First-principles data

Formula	Space group	Functional	Result
MnPt₆Cu	Fm-3m	r²SCAN	volume 14.7 A^3/atom
Ba₂Ir₃O₈	C2/m	r²SCAN	bulk modulus B 121 GPa